1. HgH4Se (#2): r2SCAN+rVV10 volume per atom 15.1 A^3/atom
2. In2HgF2 (#139): r²SCAN calculated bandgap 0.00 eV